Simulation summary

| Crystal | System | Theory | Remark | Result |
|---|---|---|---|---|
| an adlayer of SiCl on Si-terminated C54-TiSi2(111) | 1.36 nm² cell | RPBE//rev-vdW-DF2 | not checked against measurements | adsorbate formation energy, averaged over all adsorbates at 0.7/nm², with respect to SiH₄(g), HCl(g) and H₂(g) -0.46 eV; adsorbate formation energy, averaged over all adsorbates at 7.3/nm², with respect to SiH₄(g), HCl(g) and H₂(g) -0.61 eV |
| CH₂CHCH₂ on Mo(111) | 1.2 nm² cell | r2SCAN+rVV10//rev-vdW-DF2 | - | average formation energy per adsorbate with respect to CH₄ and H₂ gases, 0.8 adsorbates/nm² 1.73 eV; average formation energy per adsorbate with respect to CH₄ and H₂ gases, 1.7 adsorbates/nm² 1.75 eV; average formation energy per adsorbate with respect to CH₄ and H₂ gases, 2.5 adsorbates/nm² 1.75 eV; average formation energy per adsorbate with respect to CH₄ and H₂ gases, 3.3 adsorbates/nm² 1.74 eV; average formation energy per adsorbate with respect to CH₄ and H₂ gases, 4.2 adsorbates/nm² 1.84 eV; average formation energy per adsorbate with respect to CH₄ and H₂ gases, 5.0 adsorbates/nm² 2.08 eV |